Simulation summary

r2SCAN gives N on O's site next to interstitial H in HfO2 (Pca21) (charge +2, at a 3-fold site of O, C1 symmetry, local vibrational mode: the 2nd highest of 4, a bend or wag of H across its bond to N) a Δω_harm (H→D at the defect) of -357.3 cm-1, a H/D wavenumber ratio in the harmonic approximation on deuteration of the defect of 1.350, a change in harmonic vibrational frequency on ¹⁵N labelling of the ¹⁴N atom of the defect of -2.0 cm-1 and a change in harmonic vibrational frequency on ¹⁸O labelling of one ¹⁶O lying 1.50 Å from the N of the defect of -3.3 cm-1. r2SCAN predicts that an aluminum atom occupying an yttrium lattice site (Al_{Y}) in cubic yttria (charge +1, C1 but nearly C2 symmetry, local vibrational mode: the only one, mainly a stretch of O-Al) (remark: its lab check passed, but had no case like this; may lie within the host's longitudinal optical band) has a change in harmonic vibrational frequency on ¹⁸O labelling of one ¹⁶O lying 1.83 Å from the Al of the defect of -12.3 cm-1. r2SCAN gives N on O's site next to Y on Hf's site in HfZrO4 (Pc) (polar orthorhombic phase, Hf and Zr in alternate (001) planes, charge +3, at a 3-fold site of O, C1 symmetry, local vibrational mode: the 2nd highest of 2, mainly a stretch of O-N) (remark: its lab check passed, but had no case like this) a change in harmonic vibrational frequency on ¹⁵N labelling of the ¹⁴N atom of the defect of -20.1 cm-1 and a change in harmonic vibrational frequency on ¹⁸O labelling of one ¹⁶O lying 1.36 Å from the N of the defect of -15.8 cm-1.